DFT results

Crystal, Space group, System, Functional, Remark, Result
SrScZrPt2, I-4m2, -, DFT-r2SCAN, -, zz component of the Pt electric-field-gradient tensor in its principal axis system -21.9 ×10²¹ V/m²; quadrupole asymmetry parameter for platinum 0.16
RbAgF3, "I4/mcm, #140", -, DFT-r2SCAN, -, reflectivity at 450 nm 6 %; reflectivity at 550 nm 69 %; reflectivity at 633 nm 60 %; reflectivity at 650 nm 61 %
LaMg2AuSn, "I4mm, #107", -, DFT-r2SCAN, -, zz component of the Au electric-field-gradient tensor in its principal axis system -10.8 ×10²¹ V/m²; quadrupole asymmetry parameter for gold 0.00; magnitude of the Au quadrupole coupling constant 143 MHz; highest zero-field quadrupole resonance frequency of the Au nuclei 71.7 MHz
bilayer with BiTeBr on top of BiTeI, -, -, r²SCAN+rVV10 with HSE06 band edges, this method failed a lab check: barrier for holes, barrier height for holes going from the bottom layer to the top layer 0.612 eV
Ga3AlN4, Cm, -, DFT-r2SCAN, signs depend on the cell's orientation, EO coefficient r33 -0.25 pm/V
HfPd4Au5, "P-1, #2", -, DFT-r2SCAN, -, quadrupole asymmetry parameter for hafnium 0.44
ordered TiFeIrGa0.5Al0.5, "P-4m2, #115", 193Ir Mössbauer spectroscopy, DFT-r2SCAN, -, quadrupole splitting ΔE_Q of Ir -0.23 mm/s; zz component of the Ir electric-field-gradient tensor in its principal axis system -1.31 ×10²¹ V/m²; quadrupole asymmetry parameter for iridium 0.87
Mg2Pd2Pt4B, I4/mmm, -, DFT-r2SCAN, -, zz component of the Pd electric-field-gradient tensor in its principal axis system -1.99 ×10²¹ V/m²
Mo2FeNi6, "C2/m, #12", -, r²SCAN with spin–orbit coupling, -, magnetic anisotropy constant K 0.046 MJ/m³; magnetic anisotropy ΔE 0.030 meV per magnetic atom
chalcopyrite CdSnAs2, -, vacant Sn site (Va_Sn), DFT-HSE06, further charges may be stable, (2+/0) transition level above the valence band 0.00 eV; (2+/0) transition level below the conduction band 0.29 eV
La11Au4Al9, "Cmmm, #65", -, DFT-r2SCAN, -, zz component of the Au electric-field-gradient tensor in its principal axis system 38.1 ×10²¹ V/m²; quadrupole asymmetry parameter for gold 0.36; magnitude of the Au quadrupole coupling constant 504 MHz; highest zero-field quadrupole resonance frequency of the Au nuclei 257 MHz
NbV3O8, "Cm, #8", -, r²SCAN+U, -, root-mean-square displacement of Nb along one axis at 298 K 0.059 Å; root-mean-square displacement of V along one axis at 298 K 0.064 Å; root-mean-square displacement of O along one axis at 298 K 0.084 Å